Calculated properties

Calculations on tetragonal LaRuMnSi₂ in I4̄m2, tetragonal with DFT-r2SCAN yield a magnetization M of 0.5 μ_B/atom.
With LC-ωPBE, we obtain for monoclinic FrAgCu₂S₂ in C2/m, monoclinic (33% unlike-species pairs, C2/m ordering) (remark: doubtful: it includes the strain energy of another functional's geometry) an energy relative to the C2/m ordering with 67% unlike pairs of 5.248 meV per atom.
Calculations on Mn8CoNi3Al4 in P-43m (+1.6% uniaxial strain along [110], other dimensions held) with DFT-PBEsol (remark: doubtful) yield a magnetization M of 0.4 μ_B/atom.
Calculations on MnCo2B4 in Immm with MACE-MPA-0 (machine-learned potential) (remark: without LO-TO splitting) yield a highest Γ-point phonon frequency of 853 cm^-1.
With GAM, we obtain for Ti3Co2PdSi3 in Cm (remark: doubtful: it includes the strain energy of another functional's geometry) a formation energy per atom of -0.2 eV per atom.
Calculations on orthorhombic BiNbO₄ (bismuth niobate) in Cmc2₁, orthorhombic (ε_biax = +0.75% in the (001) plane) with DFT-HSE06 yield a maximum distance from O to its first-shell neighbors of 2.328 Å and an out-of-plane strain normal to (001) of -0.556 %.
With HISS, we obtain for SrZn5 in F-43m a calculated energy gap of 0.0 eV.
With r²SCAN+D3(BJ), we obtain for monoclinic H₂HgF₄ in C2/m, monoclinic a softest optical mode frequency at q = 0 (negative if unstable) of 99.38 cm^-1.
With vdW-DF-C09, we obtain for tetragonal Mg₂CoPN₄ in I4̄2m, tetragonal a magnetization M of 0.0 μ_B/atom.
With DFT-PBEsol, we obtain for monoclinic V₂Mo₅ in C2/m, monoclinic a softest optical mode frequency at q = 0 (negative if unstable) of 141.9 cm^-1.
Calculations on orthorhombic Hg₂CdO₃ in Cmc2₁, orthorhombic with DFT-PBEsol yield a formation energy per atom of -0.5 eV per atom.
With rMS-RPBEl, we obtain for orthorhombic Co₃Ni₇ in Amm2, orthorhombic (-1% strain applied along the [100] axis) a magnetization M of 1.0 μ_B/atom.
With DFT-r2SCAN, we obtain for In5GaAl2N2P6 in Cm an a-axis lattice constant of 25.63 Å, a b of 3.894 Å, a c lattice constant of 6.764 Å, a density ρ of 4.503 g/cm3, a mean nearest-neighbour (NN) spacing of 2.292 Å and a conventional unit-cell parameter β of 95.11 °.
Calculations on tetragonal MgCoAgIn in P4̄2m, tetragonal with DFT-PBEsol yield an average volume per atom of 16 Å^3/atom.
Calculations on tetragonal Na₃CrO₈ in I4̄2m, tetragonal with DFT-HSE06 yield a calculated energy gap of 3.7 eV.
Calculations on rhombohedral Sr₄N₂BrI in R3̄m, rhombohedral with DFT-HSE06 yield a calculated lowest direct band-gap energy E_dir of 2.931 eV.